First-principles data

Formula; System; Theory; Remark; Energy of the transition state with respect to the separated reactants [eV]; Barrier height measured from the adsorbed state [eV]; Shift of the transition-state energy by the inhibitor, inhibited less uninhibited surface, each at its best site [eV]; Energy change of reaction from isolated reactants to adsorbed products [eV]; net reaction energy with reactants and products at infinite separation [eV]
amorphous SiO2 with 4.1 OH/nm²; "reaction Mo(CO)6 → Mo(CO)5* + CO at a full inhibitor layer of (dimethylamino)trimethylsilane (bound by SiMe3(NMe2) + H* → SiC3H9* + C2H7N; 2.8 per nm²), less one molecule per cell,, 1.45 nm² supercell"; rev-vdW-DF2//r2SCAN+rVV10; "not checked against measurements; one patch of a glass that a learned potential made; the slab has a lower form"; 0.95; 1.46; 0.43; 0.71; 0.86